First-principles data

When holes in wurtzite AlAs [P63mc] is calculated with HSE06 + spin-orbit coupling, the peak relaxation-time-normalized power factor at 300 K is 5.1 ×10¹⁰ W/(m K² s), the peak relaxation-time-normalized power factor at 600 K is 18 ×10¹⁰ W/(m K² s) and the peak relaxation-time-normalized power factor at 900 K is 39 ×10¹⁰ W/(m K² s).

We ran HSE06 + spin-orbit coupling on electrons in Ga2Te5 [Cc] and found that its peak relaxation-time-normalized power factor at 300 K is 15 ×10¹⁰ W/(m K² s), its peak relaxation-time-normalized power factor at 600 K is 26 ×10¹⁰ W/(m K² s) and its peak relaxation-time-normalized power factor at 900 K is 34 ×10¹⁰ W/(m K² s).

When conduction electrons in tetragonal ordered Sr0.8Ca0.2Te [I4/mmm, no. 139] is calculated with HSE06 + spin-orbit coupling, the peak relaxation-time-normalized power factor at 300 K is 9.6 ×10¹⁰ W/(m K² s), the peak relaxation-time-normalized power factor at 600 K is 24 ×10¹⁰ W/(m K² s) and the peak relaxation-time-normalized power factor at 900 K is 44 ×10¹⁰ W/(m K² s).

We ran HSE06 + spin-orbit coupling on mobile holes (h⁺) in triclinic CaS2O7 [P-1, no. 2] (remark: The holes are so heavy that they may hop rather than move in bands, which the calculation assumes) and found that its peak relaxation-time-normalized power factor at 300 K is 2.2 ×10¹⁰ W/(m K² s), its peak relaxation-time-normalized power factor at 600 K is 2.2 ×10¹⁰ W/(m K² s) and its peak relaxation-time-normalized power factor at 900 K is 2.4 ×10¹⁰ W/(m K² s).